Simulation summary

We ran r²SCAN on Ge2ScGaTe5 [P3m1] (remark: doubtful: it includes the strain energy of another functional's geometry) and found that its Ge2Ga2Te5–Ge2Sc2Te5 mixing energy (P-3m1 endmembers as reference) is -3.010 meV per atom.